Computed values

Calculations on substitutional tin on the aluminum site in α-aluminum oxide (q = +1, defect density 1×10²⁰ cm⁻³, without phonon-carrier scattering, orientational average) with r2SCAN + T-matrix and Boltzmann transport (remark: this method missed its lab check on dopants that give free carriers; the defect's scattering is probably a little low) yield a kL (T = 300 K, boundary scattering length 20 nm) of 11.1 W m-1 K-1, a kL (T = 300 K, boundary scattering length 100 nm) of 17.0 W m-1 K-1 and a kL (T = 300 K, boundary scattering length 1000 nm) of 24.3 W m-1 K-1.
With PBEsol (partly with r2SCAN force constants) + T-matrix and Boltzmann transport, we obtain for substitutional nickel on the boron site in cubic boron arsenide (#216) (q = -1, 2 unpaired spins, without phonon-carrier scattering) (remark: the same calculation in r2SCAN missed its lab check on dopants that give free carriers; leaves out scattering by the defect's spin or reorientation; rough, as it's largely extrapolated to long waves; from a small supercell, whose images affect the defect strongly; sensitive to a small gap between the defect's levels) a 300 K lattice thermal conductivity at a defect density of 1E21 cm-3 of 17.9 W m-1 K-1.